Computed values

crystal & case & functional & remark & transition level above valence band of GaN (0/-1) [eV] & transition level below conduction band of GaN (0/-1) [eV] & transition level above valence band of amorphous Si3N4 (0/-1) [eV] & transition level below conduction band of amorphous Si3N4 (0/-1) [eV] \\
\hline
H_i near the Si3N4/GaN(1-100) interface & 5.8 Å into the GaN from interface 2, bonded to 1 Ga + 1 N at charge +1, bonded to 3 Ga at charge -1 & hybrid DFT (HSE06) & one site in one model; a metastable level; the H stays a proton, with its electrons on the stack's own atoms; this method missed its lab check & 2.07 & 1.15 & 1.10 & 3.34 \\